Simulation summary

| Crystal | Space group | Case | Theory | Remark | Result |
|---|---|---|---|---|---|
| single iron adatom at a close-packed step of Rh(100) | - | - | RPBE | the same calculation in r2SCAN+rVV10 missed its lab check on metal adatoms | ΔE_ads at the bottom of the step, from the free atom (negative for exothermic adsorption) -4.465 eV |
| diamond-cubic Ge | Fd-3m | vacancy of Ge next to interstitial H, at the measured lattice, charge 0, spin 1/2, about Cs symmetry, nucleus: Ge with 4 Ge at 2.45 to 2.47 Å, 4.17 Å from the atom with the most spin, mean of 2 alike | DD-PBE0 on HSE06 geometries | probably depends on the cell's size; sensitive to the k-mesh; rough, as it's sensitive to the k-mesh; the isotropic part lacks core polarization | ⁷³Ge Fermi contact hyperfine interaction -5.93 MHz; b(⁷³Ge) (hyperfine tensor with A∥ = a + 2b) -2.24 MHz |
| clean iridium (111) surface | - | ordered monolayer of the thiol C6H5F9S (R-SH → RS* + ½ H2, R = 1H,1H,2H,2H-perfluorohexyl), 2.62 molecules/nm², 1 per cell | rev-vdW-DF2 | - | number of gauche torsions along the tails, Ng 0 per cell; average number of bonds anchoring the adsorbate to the surface 3 per molecule; mean molecule–substrate sulfur–iridium bond distance 2.56 Å |
| the product complex of the gas-phase abstraction RhCl3 + GeH3 → RhCl2 + GeH3Cl | - | doublet | ωB97X-D3(BJ) | - | Rh–Ge bond length (additional bond between the reactants) 2.41 Å; Mayer bond order (MBO) of the additional Rh–Ge bond linking the reactants 0.56; Rh–H bond length (additional bond between the reactants) 1.69 Å; Mayer bond order (MBO) of the additional Rh–H bond linking the reactants 0.44; net charge of the first reactant fragment from Hirshfeld population analysis -0.30 e; α minus β electron population on the first reactant's atoms 1.00 |
| wurtzite AlN | - | Nᵢ-Ge_Al associate, charge +1, spin 1/2, about Cs symmetry, nucleus: Al with 4 N at 1.86 to 1.88 Å, 1.88 Å from the atom with the most spin | DFT-HSE06 | the isotropic part lacks core polarization | ²⁷Al principal hyperfine constant Aii (smallest in magnitude) -16.4 MHz; intermediate-magnitude principal component of A(²⁷Al) -17.1 MHz; largest-magnitude principal value of the ²⁷Al hyperfine tensor -18.0 MHz |
| reactant complex (RC) for the insertion reaction ReCl₅ + SiF₂ → Re(SiClF₂)Cl₄ in the gas phase | - | 2S+1 = 3 | PBE0-D3(BJ)//ωB97X-D3(BJ) | not checked against measurements; strong spin-orbit coupling is left out | enthalpy relative to the separated reactants at 298 K -23.1 kJ/mol |
| reaction Hf(NH3)Cp2* → HfCp2* + NH3* on Hf/N-terminated HfN(100) | - | - | rev-vdW-DF2 | the saddle has no imaginary mode on a rigid slab | d(Hf–N) at the transition state for the bond being cleaved 2.72 Å; net Bader charge of the adsorbate at the transition state -1.46 e; zero-point energy contribution to the forward activation barrier -0.04 eV |
| heavily Zn-doped InAlP₂ (P-4m2) with 3.12% substitution on the Al sublattice (3.4×10²⁰ cm⁻³) | - | ordered alloy, periodically repeated neutral dopants, lattice constants fixed at the undoped r2SCAN values, no SOC | TASK on r2SCAN geometries | not checked against measurements | number of valence-band holes per acceptor 1 |